Calculated properties

| formula | symmetry | system | lab value | method | result |
|---|---|---|---|---|---|
| cubic zirconia | Fm-3m, no. 225 | at 10 GPa | ZrO2 (cubic, Fm-3m) at ambient pressure: density = 5.89 g/cm³ (single crystal); ZrO2 (fluorite, Fm-3m) at ambient pressure: a = 5.08 Å | DFT (PBE) | lattice constant a 5.052 Å; density 6.347 g/cm³; mean distance to the nearest neighbour 2.188 Å; shortest distance from O to its first shell of neighbours 2.188 Å; longest distance from O to its first shell of neighbours 2.188 Å; change in volume -3.829 % |
| HfTiGe2 | Cmmm | +0.75% biaxial strain in the (100) plane | - | DFT (PBEsol) | lattice constant a 3.774 Å; lattice constant b 4.799 Å; lattice constant c 7.530 Å; density 9.050 g/cm³; mean distance to the nearest neighbour 2.635 Å; shortest distance from Hf to its first shell of neighbours 2.729 Å |